Simulation summary

Hf3NbPd8 (C2/m), keeping the NbV3Pd8 lattice
functional: DFT-PBEsol
density of states within about 0.4 eV of the Fermi energy: 0.540 states/eV per atom

Sr2N2Cl (C2/c)
functional: DFT-r2SCAN
enthalpy of formation: -1.4 eV atom⁻¹

Mg2PbS3 (P-3m1)
functional: DFT-r2SCAN
calculated Eg: 1.5 eV

Cd4HgS4Te (Imm2), biaxially strained by -2% in the (001) plane
functional: DD-r2SCANH+SOC
calculated Eg: 1.1 eV